{"compound": "alpha-aluminum(III) oxide", "space_group": "R3̄c, No. 167", "system": "N–Ga defect pair (N_O–Ga_Al), charge +4, C1 symmetry, atom: the defect's N, with 2 O and 2 Al as neighbours", "method": "DFT-r2SCAN", "on-site force constant along the stiffest axis (all other atoms fixed) [eV/Å²]": 36.2, "second-largest eigenvalue of the single-atom Hessian (all other atoms frozen) [eV/Å²]": 27.2, "smallest eigenvalue of the on-site force-constant matrix with all other atoms held fixed [eV/Å²]": 10.6}
{"compound": "dissociation step Mo(NH₃)(PF₃)₅(ad) → Mo(NH₃)(PF₃)₄(ad) + PF₃(ad) on β-Mo₂N(001) with mixed Mo/N termination", "method": "harmonic transition-state theory on optB88-vdW//rev-vdW-DF2", "remark": "the same calculation in rev-vdW-DF2 missed its lab check on barriers; a lower path, on which other bonds change too, may exist; only an estimate, as no saddle converged", "base-10 logarithm of the forward reaction rate constant in s⁻¹ at 200 °C": 2.1, "base-10 logarithm of the forward reaction rate constant in s⁻¹ at 300 °C": 4.2, "base-10 logarithm of the forward reaction rate constant in s⁻¹ at 400 °C": 5.8, "log₁₀(k_−1/s⁻¹), reverse step, per site with θ = 1 for each reacting adsorbate, T = 300 °C": -10.5}